{"compound": "Ga2Al2B3As7", "space_group": "R3m", "system": "at 10 GPa", "method": "HSE06", "calculated band gap [eV]": 0.9}
{"compound": "PtCuF₄", "space_group": "Immm, #71", "system": "-1.5% uniaxial strain along [100]", "method": "HSE06", "remark": "doubtful: the k-mesh, or the interpolation on it, may be too coarse", "net spin moment [μB per atom]": 0.1}
{"compound": "In2Ga3AlAs6", "space_group": "P1", "system": "C2 order with 43% unlike pairs", "method": "HSE06", "calculated band gap [eV]": 1.1}
{"compound": "Fe₄Co₂SiGe", "space_group": "P-4m2, #115", "system": "+4.5% shear strain between [001] and [100]", "method": "PBEsol", "net spin moment [μB per atom]": 1.2}